SeO2Cl2 (space group Fdd2) by TASK => computed minimum direct band gap 3.408 eV
ordered HfS1.2Te0.8 (space group P3m1), biaxially strained by +2.25% in the (0001) plane by HSE06+D3(BJ) => computed minimum direct band gap 0.815 eV
Ca2MoSeO8 (space group I-4), [110]–[001] shear strain: +5.4% by r2SCAN meta-GGA => computed minimum direct band gap 4.213 eV
Lu3Cu3SeS5 (space group P31m) by r2SCAN meta-GGA => computed minimum direct band gap 2.233 eV